First-principles data

According to r2SCAN, InGa3Al2As6 in Pm has a hole effective mass mh* harmonically averaged over directions of 0.163 m_0 and an In₂AlAs₃–Ga₂AlAs₃ mixing energy (Pm endmembers as reference) of 11.15 meV per atom.
At the LDA level, Ti2SiGeO8 in Immm (remark: doubtful: it includes the strain energy of another functional's geometry) shows a ΔEf of -2.94 eV/atom.